reaction MoH2(Cp)* → MoH2* + (Cp)* on Si-terminated tetragonal MoSi2(112)
functional: harmonic transition-state theory on RPBE//rev-vdW-DF2
remark: a much lower path may exist; the saddle is mainly another motion than the bond's breaking
log10 of the forward rate coefficient in s⁻¹ at 200 °C: -3.4
log10 of the forward rate coefficient in s⁻¹ at 300 °C: -0.3
log10 of the forward rate coefficient in s⁻¹ at 400 °C: 1.8